DFT results

The (010) surface of Mg2SnO4 (space group Pbam) (4.9 Å film) was studied in PBE0@PBE, where its computed band gap equals 5.4 eV.